* TiWPd2Si4 (space group P4/mmm), neutral vacancy on the W sublattice (V_W), 32-atom supercell: DFT (PBEsol) DOS within ~0.4 eV of EF 0.469 states/eV per atom
* PbZnS2 (space group R3m), (11-20) surface, 5.8 Å film: DFT (r2SCAN) ionization potential (IP) 5.5 eV
* Ga3PAs2 (space group P3m1), neutral native As interstitial (As_i), 36-atom supercell: rev-vdW-DF2 calculated energy separation between the highest filled and lowest empty states 0.000 eV
* W4Mo (space group C2/m), (100)-oriented surface, thickness t = 19.3 Å: DFT (PBEsol) γ_surf 3.8 J m⁻²
* MnP-type IrSi (space group Pnma), (001) surface, 9.4 Å film: DFT (PBEsol) γ_surf 2.5 J m⁻²
* ZrHf2TiO8 (space group P-1): optB88-vdW calculated energy band gap 2.4 eV
* RuIrCo3 (space group I4mm): DFT (PBEsol) (remark: doubtful) net magnetic moment μ 0.8 μB/atom
* GaAl2As3 (space group P3m1), (11-20)-oriented surface, thickness t = 10.0 Å: PET-OMat-S (machine-learned potential) γ_surf 0.7 J m⁻²
* Hf2Ti3N5 (space group C2/m), O substituting for N (site 1 of 3), 1 in 15: AM05 (remark: doubtful: it includes the strain energy of another functional's geometry) substitutional energy -1.3 eV
* hafnium germanate (space group Ima2): DFT (r2SCAN) (remark: doubtful: it includes the strain energy of another functional's geometry) enthalpy of formation -2.6 eV atom⁻¹
* GaAlN2 (space group P3m1), neutral Ga interstitial, 36-atom cell: mBJ calculated widest band gap in the vicinity of the Fermi level 2.201 eV, calculated energy separation between the highest filled and lowest empty states 0.000 eV
* LiCuHf2Se5 (space group Cmcm), sheet, 2 layers: MACE-MPA-0+D3(BJ) (machine-learned potential) cleavage energy Ecl 0.7 J m⁻²
* InAl3O6 (space group R3), neutral In-on-Al antisite defect (In_Al) (site 2 of 3), pure-element reservoirs, 40-atom supercell: DFT (PBEsol) (remark: doubtful) formation energy E_f 4.1 eV
* Fe3NiP2 (space group Pmn21), (100) surface, 7.0 Å film: DFT (PBEsol) γ_surf 2.4 J m⁻²
* MgPbSSe (space group R3m): DFT (PBE) V/N 24 A^3/atom
* silicon carbide (space group R-3m), (11-20)-oriented surface, thickness t = 4.6 Å: MEAM (force field) γ_surf 3.4 J m⁻²; vs experiment: SiC (hexagonal, P63mc): mean surface energy 3 J/m²